{"compound": "Ba2SrB2S6", "space_group": "C2/m, no. 12", "method": "r2SCAN+rVV10", "rms displacement at 298 K (B, a) [Å]": 0.099, "rms displacement at 298 K (B, b) [Å]": 0.106, "rms displacement at 298 K (B, c) [Å]": 0.112, "rms displacement at 298 K (S, a) [Å]": 0.118, "rms displacement at 298 K (S, b) [Å]": 0.124, "rms displacement at 298 K (S, c) [Å]": 0.149}
{"compound": "Lu6WO12", "space_group": "R-3, no. 148", "method": "r²SCAN", "rms displacement at 298 K (Lu, c) [Å]": 0.064, "rms displacement at 298 K (Lu, perpendicular to c) [Å]": 0.068, "rms displacement at 298 K (W, c) [Å]": 0.056, "rms displacement at 298 K (W, perpendicular to c) [Å]": 0.055, "rms displacement at 298 K (O, c) [Å]": 0.076, "rms displacement at 298 K (O, perpendicular to c) [Å]": 0.081}
{"compound": "C4H14Al2N2O10P2", "space_group": "P21/c", "method": "r2SCAN+rVV10", "rms displacement at 298 K (P, a) [Å]": 0.093, "rms displacement at 298 K (P, b) [Å]": 0.079, "rms displacement at 298 K (P, c) [Å]": 0.079, "rms displacement at 298 K (O, a) [Å]": 0.124, "rms displacement at 298 K (O, b) [Å]": 0.101, "rms displacement at 298 K (O, c) [Å]": 0.105}
{"compound": "La(H2PO2)3", "space_group": "P-1, no. 2", "method": "r²SCAN", "rms displacement at 298 K (La, a) [Å]": 0.096, "rms displacement at 298 K (La, b) [Å]": 0.095, "rms displacement at 298 K (La, c) [Å]": 0.107, "rms displacement at 298 K (H, a) [Å]": 0.201, "rms displacement at 298 K (H, b) [Å]": 0.209, "rms displacement at 298 K (H, c) [Å]": 0.203}
{"compound": "NiTi3S6", "space_group": "P-31c, no. 163", "method": "r²SCAN", "rms displacement at 298 K (Ni, c) [Å]": 0.088, "rms displacement at 298 K (Ni, perpendicular to c) [Å]": 0.097, "rms displacement at 298 K (Ti, c) [Å]": 0.084, "rms displacement at 298 K (Ti, perpendicular to c) [Å]": 0.086, "rms displacement at 298 K (S, c) [Å]": 0.077, "rms displacement at 298 K (S, perpendicular to c) [Å]": 0.076}
{"compound": "SmCoGe2", "space_group": "Cmcm", "method": "r²SCAN", "rms displacement at 298 K (Sm, a) [Å]": 0.079, "rms displacement at 298 K (Sm, b) [Å]": 0.075, "rms displacement at 298 K (Sm, c) [Å]": 0.081, "rms displacement at 298 K (Co, a) [Å]": 0.085, "rms displacement at 298 K (Co, b) [Å]": 0.074, "rms displacement at 298 K (Co, c) [Å]": 0.081}
{"compound": "Cs2PbO2", "space_group": "P-1, no. 2", "method": "r2SCAN+rVV10", "rms displacement at 298 K (Cs, a) [Å]": 0.142, "rms displacement at 298 K (Cs, b) [Å]": 0.149, "rms displacement at 298 K (Cs, c) [Å]": 0.149, "rms displacement at 298 K (Pb, a) [Å]": 0.134, "rms displacement at 298 K (Pb, b) [Å]": 0.141, "rms displacement at 298 K (Pb, c) [Å]": 0.139}
{"compound": "K2CoO2", "space_group": "P21/c, no. 14", "method": "r2SCAN+U", "rms displacement at 298 K (K, a) [Å]": 0.141, "rms displacement at 298 K (K, b) [Å]": 0.135, "rms displacement at 298 K (K, c) [Å]": 0.142, "rms displacement at 298 K (Co, a) [Å]": 0.115, "rms displacement at 298 K (Co, b) [Å]": 0.115, "rms displacement at 298 K (Co, c) [Å]": 0.124}